Rb2AcOsO6 in Fm-3m, (110) surface, 12.3 Å film
functional: r²SCAN
work function: 3.38 eV

holmium dodecaboride (HoB12) in Fm-3m, (001) slab, 7.4 Å film
functional: r²SCAN
surface energy: 3.96 J/m²

ScAlGe (010) surface in Cmcm, 19.6 Å film
functional: r²SCAN
work function: 2.89 eV

Ca6SeTe5 in C2/m
functional: HSE06
volume: 31.5 Å³ per atom